Computed values

Calculations on monoclinic VTaHfSi$_{6}$ in P2 with PBEsol yield an incompressibility of 174 GPa.

With SevenNet-l3i5 (machine-learned potential), we obtain for Sr2IrGa in R3m an incompressibility of 14 GPa.